compound	symmetry	functional	conduction-band effective mass [m0]
CdIn2SiO6	R-3	SCAN	0.23